First-principles data

## hexagonal WCo (P63/mmc)
r2SCAN results
Co spin moment magnitude (with SOC): 0.73 μ_B

## orthorhombic FrCuUTe3 (Cmcm)
r²SCAN+rVV10 results
U spin moment magnitude (with SOC): 2.03 μ_B